Computed values

compound & space group & case & theory & result \\
\hline
Mg2Pd3Sn & P-3m1 & (0001) surface, ending in half a plane of Sn over Pd & r2SCAN & surface energy σ 1.36 J/m² \\
(001)-oriented orthorhombic CaInPt surface & Pnma & terminated by Ca over Pt & r2SCAN & azimuthally averaged tensile surface stress 0.5 N/m \\
Y4Ga2O9 & P21/c & Cr on Ga's site, site 4e at 0.45 0.17 0.12 & r2SCAN with HSE06 band edges & FWHM at room temperature of the luminescence from hole capture by a centre of charge 0 0.79 eV \\
(100)-oriented tetragonal AsMgPd$_5$ surface & P4/mmm & terminated by a half-occupied layer of MgPd$_2$ over Pd$_3$As & r2SCAN & work function φ 4.46 eV \\